cubic Cu7Cd (Fm-3m, no. 225) by GFN1-xTB (tight binding) -> G_VRH 14.23 GPa, isotropic Young's modulus in the Voigt–Reuss–Hill (VRH) scheme 39.92 GPa, single-crystal elastic constant C11 79.06 GPa, single-crystal elastic constant C12 62.83 GPa, single-crystal elastic constant C44 20.73 GPa, Poisson's ratio from the Hill-averaged bulk and shear moduli 0.403
orthorhombic B4P3Sb (Amm2, no. 38) by r2SCAN meta-GGA -> G_VRH 139.2 GPa, isotropic Young's modulus in the Voigt–Reuss–Hill (VRH) scheme 317.2 GPa, Poisson's ratio from the Hill-averaged bulk and shear moduli 0.140, Vickers hardness H_V from an empirical formula 21.01 GPa, longitudinal sound velocity v_l (polycrystalline) 9.044 km/s
rhombohedral ZnInPTe (R3m, no. 160), in the ZnInPSe lattice by N12 -> G_VRH 28.11 GPa, isotropic Young's modulus in the Voigt–Reuss–Hill (VRH) scheme 76.49 GPa, single-crystal elastic constant C11 139.6 GPa, single-crystal elastic constant C12 73.68 GPa, single-crystal elastic constant C13 64.14 GPa
rhombohedral Pt3CuGe6 (R-3m, no. 166) by PET-OMat-S (machine-learned potential) -> G_VRH 26.84 GPa, isotropic Young's modulus in the Voigt–Reuss–Hill (VRH) scheme 74.52 GPa, single-crystal elastic constant C11 142.7 GPa, single-crystal elastic constant C12 95.85 GPa, single-crystal elastic constant C13 81.04 GPa, single-crystal elastic constant C33 204.4 GPa
rhombohedral CsScSSe (R3m, no. 160) by SevenNet-l3i5 (machine-learned potential) -> G_VRH 22.17 GPa, isotropic Young's modulus in the Voigt–Reuss–Hill (VRH) scheme 56.24 GPa, single-crystal elastic constant C11 71.62 GPa, single-crystal elastic constant C12 24.21 GPa, single-crystal elastic constant C13 23.90 GPa, single-crystal elastic constant C33 76.55 GPa
Co3Ag4Cu (P2/m) by PET-OMat-S (machine-learned potential) -> G_VRH 31.71 GPa, isotropic Young's modulus in the Voigt–Reuss–Hill (VRH) scheme 87.20 GPa, Poisson's ratio from the Hill-averaged bulk and shear moduli 0.375, longitudinal sound velocity v_l (polycrystalline) 4.079 km/s, shear sound speed (polycrystalline) 1.824 km/s, θ_D from the mean sound velocity 250.5 K
rhombohedral PdCo2Sn4 (R-3m, no. 166) by PET-OMat-S (machine-learned potential) -> G_VRH 40.74 GPa, isotropic Young's modulus in the Voigt–Reuss–Hill (VRH) scheme 107.8 GPa, single-crystal elastic constant C11 141.2 GPa, single-crystal elastic constant C12 89.49 GPa, single-crystal elastic constant C13 73.35 GPa, single-crystal elastic constant C33 158.7 GPa
tetragonal BaEu4Y4 (I4/mmm, no. 139) by PET-OMat-S (machine-learned potential) -> G_VRH 11.58 GPa, isotropic Young's modulus in the Voigt–Reuss–Hill (VRH) scheme 29.23 GPa, single-crystal elastic constant C11 39.44 GPa, single-crystal elastic constant C12 3.53 GPa, single-crystal elastic constant C13 17.33 GPa, single-crystal elastic constant C33 29.53 GPa
hexagonal Rb2AgCuTe2 (P-6m2, no. 187), in the K2AgCuTe2 lattice by SevenNet-0 (machine-learned potential) -> G_VRH 14.47 GPa, isotropic Young's modulus in the Voigt–Reuss–Hill (VRH) scheme 37.73 GPa, single-crystal elastic constant C11 77.13 GPa, single-crystal elastic constant C12 45.69 GPa, single-crystal elastic constant C13 13.42 GPa, single-crystal elastic constant C33 32.86 GPa
cubic IrGe (P2_13, no. 198) by MACE-MPA-0 (machine-learned potential) -> G_VRH 48.46 GPa, isotropic Young's modulus in the Voigt–Reuss–Hill (VRH) scheme 135.2 GPa, single-crystal elastic constant C11 283.4 GPa, single-crystal elastic constant C12 179.0 GPa, single-crystal elastic constant C44 46.10 GPa, Poisson's ratio from the Hill-averaged bulk and shear moduli 0.395
tetragonal In4GaN5 (I4/m, no. 87) by MACE-MPA-0 (machine-learned potential) -> G_VRH 95.85 GPa, isotropic Young's modulus in the Voigt–Reuss–Hill (VRH) scheme 243.1 GPa, single-crystal elastic constant C11 285.2 GPa, single-crystal elastic constant C12 112.6 GPa, single-crystal elastic constant C13 125.4 GPa, single-crystal elastic constant C33 273.4 GPa
Ir2PtNi (P4/mmm) by MACE-MPA-0 (machine-learned potential) -> G_VRH 124.0 GPa, isotropic Young's modulus in the Voigt–Reuss–Hill (VRH) scheme 328.6 GPa, relative total energy (I-4m2 phase taken as zero) 59.23 meV per atom, Poisson's ratio from the Hill-averaged bulk and shear moduli 0.325, longitudinal sound velocity v_l (polycrystalline) 5.022 km/s, shear sound speed (polycrystalline) 2.555 km/s